Calculated properties

According to r²SCAN+rVV10, P21/c ZrO2 co-doped with 12.5% La and 6.25% Ce on the cation sublattice, charge-compensated by vacancies on 3.12% of O sites (0 GPa, Zr26La4Ce2O62 quasirandom supercell, single configuration) (remark: not checked against measurements) has a shortest edge of the pseudocubic cell of 5.227 Å, a middle edge of the pseudocubic cell of 5.292 Å and a longest edge of the pseudocubic cell of 5.368 Å. At the r²SCAN level, polar orthorhombic (Pca21) Hf0.5Zr0.5O2 with Y on 6.25% of the cation sites and compensating vacancies on 1.56% of the O sites (clamped to the polar phase's (001) plane at -2% biaxial strain, in its own lowest orientation, one quasi-random Hf15Zr15Y2O63 cell) (remark: not checked against measurements) shows a shortest edge of the pseudocubic cell of 4.965 Å, a middle edge of the pseudocubic cell of 5.172 Å and a longest edge of the pseudocubic cell of 5.300 Å. At the r²SCAN+rVV10 level, P42/nmc-phase ZrO2 whose cation sites are 9.38% Ba and whose O sites are 4.69% vacant, the vacancies compensating the dopant (0 GPa, Zr29Ba3O61 quasirandom supercell, single configuration) (remark: not checked against measurements; the tetragonal cell is distorted, and is tetragonal only on average) shows a shortest edge of the pseudocubic cell of 5.154 Å, a middle edge of the pseudocubic cell of 5.177 Å and a longest edge of the pseudocubic cell of 5.210 Å. At the r²SCAN level, baddeleyite-type ZrO2 (P21/c) containing compensating V_O on 3.12% of the O sublattice and 12.5% La (cation basis) that fills in turn neighboring cation planes whose normal is the polar phase's b axis (Zr28La4O62 supercell, zero stress) (remark: not checked against measurements) shows a shortest edge of the pseudocubic cell of 5.232 Å, a middle edge of the pseudocubic cell of 5.249 Å and a longest edge of the pseudocubic cell of 5.372 Å. According to DFT-LDA, the tetragonal P42/nmc phase of HfO2 with Gd (12.5% of cation sites) and Ce (6.25% of cation sites), charge-balanced by vacancies on 3.12% of the O sublattice (0 GPa, Hf26Gd4Ce2O62 quasirandom supercell, single configuration) (remark: not checked against measurements; the tetragonal cell is distorted, and is tetragonal only on average) has a shortest edge of the pseudocubic cell of 5.074 Å, a middle edge of the pseudocubic cell of 5.080 Å and a longest edge of the pseudocubic cell of 5.149 Å. At the DFT-LDA level, Ba:Hf0.5Zr0.5O2 in the antipolar Pbca phase, 3.12 cation% Ba, with compensating V_O on 1.56% of O sites (0 GPa, Zr16Hf15BaO63 quasirandom supercell, single configuration) (remark: not checked against measurements) shows a shortest edge of the pseudocubic cell of 4.970 Å, a middle edge of the pseudocubic cell of 5.047 Å and a longest edge of the pseudocubic cell of 5.215 Å. According to r²SCAN+rVV10, Pb-doped monoclinic ZrO2 (P21/c) with Pb on 9.38% of cation sites and charge-compensating vacancies on 4.69% of O sites (0 GPa, Zr29Pb3O61 quasirandom supercell, single configuration) (remark: not checked against measurements) has a shortest edge of the pseudocubic cell of 5.080 Å, a middle edge of the pseudocubic cell of 5.283 Å and a longest edge of the pseudocubic cell of 5.292 Å. At the r²SCAN+rVV10 level, monoclinic (P21/c) Hf0.5Zr0.5O2 with La on 6.25% of the cation sites and Ta on 6.25% of the cation sites (clamped to the polar phase's (001) plane at -2% biaxial strain, in its own lowest orientation, one quasi-random Hf14Zr14La2Ta2O64 cell) (remark: not checked against measurements) shows a shortest edge of the pseudocubic cell of 4.977 Å, a middle edge of the pseudocubic cell of 5.167 Å and a longest edge of the pseudocubic cell of 5.415 Å.